Formula; Symmetry; Method; Remark; Magnetic moment per atom [μB per atom]
TaNi4Al3; P4/mmm; r2SCAN+rVV10; -; 0.0
CaPd8; I4/mmm; DFT (r2SCAN); -; 0.0
tetragonal Ba3Lu2O5Te; P4/mmm; DFT (r2SCAN); -; 0.0
monoclinic Zn2Si2SbAs3; C2; r2SCAN+rVV10; -; 0.0
orthorhombic LiY3Ga; Cmcm; DFT (r2SCAN); -; 0.0
orthorhombic Ca5Ga2Sb6; Pbam; r2SCAN+rVV10; -; 0.0
rhombohedral Y2Mn2Ni15; R-3m; DFT (r2SCAN); -; 0.8
orthorhombic CaTi3Bi4; Fmmm; r2SCAN+rVV10; -; 0.0
rhombohedral Li12RhZn6; R-3; r2SCAN+rVV10; -; 0.0
rhombohedral Gd2SnI2; R-3m; r2SCAN+rVV10; -; 0.0
rhombohedral CdZnTe2; R3m; r2SCAN+rVV10; -; 0.0
Ca3GeN; Pm-3m; DFT (r2SCAN); the magnetic order is undecided; 0.1
monoclinic Cu2SiSe3; Cc; HSEsol; -; 0.0
AgAu5Si; P4/mmm; rev-vdW-DF2; -; 0.0
hexagonal Nd3MnBi5; P6_3/mcm; r2SCAN+rVV10; 4f moments left out; 0.4
orthorhombic Y3AlO6; Pnnm; DFT (r2SCAN); -; 0.0
L12 ScGa3; Pm-3m; DFT (r2SCAN); -; 0.0
tetragonal Os2Be2Al; P4/mbm; OFR2; -; 0.0
As2Te2Se; R-3m; rev-vdW-DF2; -; 0.0
orthorhombic ScAgSn; Ima2; DFT (r2SCAN); -; 0.0
delta-tantalum(III) nitride; -; r2SCAN+rVV10; -; 0.0
Zn3Mn9O16; P-4m2; DFT (r2SCAN); the magnetic order is undecided; 0.2
monoclinic Tl4Si5O12; C2/c; DFT (r2SCAN); -; 0.0
monoclinic Pb4SiS6; Cc; r2SCAN+rVV10; -; 0.0
orthorhombic Li2SnTeO6; Pnn2; r2SCAN+rVV10; -; 0.0
orthorhombic strontium tetraborate; Pmn2_1; r2SCAN+rVV10; -; 0.0
orthorhombic TmCoGe; Pnma; DFT (r2SCAN); 4f moments left out; 0.0
rhombohedral stannous telluride; R3m; r2SCAN+rVV10; -; 0.0
YZrNi2P2; P-3m1; DFT (r2SCAN); -; 0.0
tetragonal Mn6ZnGeN2; P4/mmm; DFT (r2SCAN); -; 0.0
orthorhombic K2NaAlAs2; Ibam; DFT (r2SCAN); -; 0.0
orthorhombic Ag2FeGeS4; Pmn2_1; DFT (r2SCAN); -; 0.0